Calculated properties

W occupying Cu sites at the (211) twin boundary of θ-CuAl₂, area per solute atom of 0.74 nm²
functional: RPBE
remark: not checked against measurements
segregation energy from a substitutional site in bulk CuAl2 (negative if bound) (most stable site): -0.58 eV